Simulation summary

r2SCAN meta-GGA predicts that Rb2Cd(SeO3)2 (R-3m) has a splitting of the top two valence bands of 0.13 eV.